Q: What does PET-MAD-S 1.6 (machine-learned potential) give for BiHg₂Br in R3̄m, rhombohedral (at 2 GPa)?
A: The mean atomic volume is 28.8 Å^3/atom.

Task: estimate the GFN1-xTB (tight binding) result for In5P2As3 in R3m.
Answer: Hill-averaged shear modulus G_H 17.36 GPa, Young's modulus E in the Hill approximation 47.40 GPa, elastic stiffness coefficient c11 85.75 GPa, elastic stiffness coefficient c12 47.48 GPa, elastic stiffness coefficient c13 42.30 GPa and elastic stiffness coefficient c33 91.39 GPa